cubic Sn3As4 [No. 215], P = 3 GPa by DFT-PBEsol → computed minimum direct energy gap 0.627 eV